{"formula": "Pd/Si-terminated Fe2P-type Pd2Si(0001) with one adsorbed C atom per cell", "case": "cut with its top layer 1.75 Å above the next (Pd/Si) layer, termination variant 1, 145 Å² surface cell", "xc": "DFT-r2SCAN", "avg. Pd-C bond length, deposit–substrate [angstrom]": 2.37, "avg. Si-C bond length, deposit–substrate [angstrom]": 1.88}